crystal  symmetry  functional  result
Ca1 O4 Te1  P2/c  r2SCAN  elastic modulus c46 -19.8 GPa
Zr3Ga2  P4/mbm  r2SCAN  number of electrons in occupied 4d states per Zr atom 3.0; mean energy of the filled zirconium 4d states measured from the Fermi level -1.25 eV; number of electrons in occupied 4s states per Ga atom 1.1; mean energy of the filled gallium 4s states measured from the Fermi level -6.42 eV; number of electrons in occupied 4p states per Ga atom 2.4; mean energy of the filled gallium 4p states measured from the Fermi level -1.97 eV
VZnAl2  P4/mmm  r2SCAN  density of states at the Fermi level 0.34 per eV per atom
Pt1 Sc1 Zn4  P6/mmm  r2SCAN  elastic modulus c11 211 GPa; elastic modulus c12 92.7 GPa; elastic modulus c13 76.1 GPa; elastic modulus c33 168 GPa; elastic modulus c44 43.2 GPa